Computed values

monoclinic ordered Cd$_{0.8}$Zn$_{0.2}$Se$_{0.2}$S$_{0.8}$ in No. 8; DFT-PBEsol; electron band mass 0.11 m₀
monoclinic ordered In$_{0.2}$Ga$_{0.8}$P$_{0.2}$Sb$_{0.8}$ in No. 8, (010)-oriented surface, 4.3 Å thick film; PBEsol+D3(BJ); theoretical bandgap 1.19 eV